Simulation summary

GdSi contact on InAlP₂(110) | r2SCAN with HSE06 band edges (remark: this method failed a lab check: a barrier's change between two contacts on one III–V crystal; this method failed a lab check: a barrier's change between two nitrides or other such compounds on Si or Ge; 4f levels left out) | electron barrier: 0.78 eV | hole barrier: 1.45 eV
RuAl(110)–ZrO₂(−111) (baddeleyite structure) interface | r2SCAN+rVV10 | spacing: 1.35 Å
cubic PbS(100)/tetragonal BaHfN₂(001) junction | r2SCAN+rVV10 | work of separation: 1.01 J/m² | shortest distance across: 2.93 Å | interface dipole: 2.63 eV
Ca contact on 4H-SiC(000-1) | r2SCAN | interface energy: 1.16 J/m²
cubic GaP(111)B grown on ε-GaSe(0001) | r2SCAN+rVV10 with HSE06 band edges | valence offset (film less substrate): 1.21 eV | conduction offset (film less substrate): 1.64 eV
P63/mcm Sc5Si3(10-11) on Pbca ZnSb(001) | r2SCAN+rVV10 (remark: this method failed a lab check: work of separation) | work of separation: 1.84 J/m²
monoclinic CuAl(001)/tetragonal MgSiAs₂(001) junction | r2SCAN+rVV10 | shortest distance across: 2.31 Å | interface dipole: -0.25 eV
α-Pt₂Si(101)/monoclinic V₂O₅(001) junction | r2SCAN+rVV10 | shortest distance across: 1.67 Å | interface dipole: -2.07 eV
Hf₅Ge₃ contact on AlN(0001) | r2SCAN with HSE06 band edges (remark: this method failed its lab check) | electron barrier: 1.86 eV | hole barrier: 3.75 eV
CdS0.4375Se0.5625/Hg0.5625Cd0.4375Se0.9375Te0.0625 on GaSb(001) | HSE06 + SOC | electron barrier from the first layer into the second: -0.718 eV | hole barrier from the first layer into the second: -0.513 eV | computed first layer's gap: 1.574 eV | computed second layer's gap: 0.343 eV
hexagonal MoS₂(0001)/cubic CsBr(110) junction | r2SCAN+rVV10 | work of separation: 0.26 J/m² | shortest distance across: 3.52 Å | interface dipole: 0.27 eV
tetragonal ZnGeAs₂(110) grown on tetragonal CdSnP₂(110) | r2SCAN+rVV10 with HSE06 band edges (remark: not checked against measurements) | valence offset (film less substrate): 0.44 eV | conduction offset (film less substrate): 0.26 eV
crystalline TaV electrode on a-Al₂O₃, with 4.5 interfacial O atoms per nm² | r2SCAN (remark: a learned potential made the glass) | work function of the parted electrode: 4.665 eV | unrelaxed work of separation: 2.352 J/m²
Pd(111) on ZrSi2(111) (C49 structure) | r2SCAN+rVV10 (remark: this method failed its lab check) | work of separation: 4.12 J/m² | work of adhesion (at most twice the metal's surface energy): 3.78 J/m² | contact angle: 0 degrees
LaGe contact on ZnS(110) | r2SCAN | interface energy: -1.16 J/m²
4H-SiC–a-Ti₀.₇Hf₀.₃O₂ interface | dielectric-dependent PBE0 (remark: a learned potential made the glass) | computed insulator gap: 4.916 eV